1. tetragonal Ag₄Pd₅ (100) [I4/mmm, tetragonal], 16.8 Å slab: HSEsol work function 4.6 eV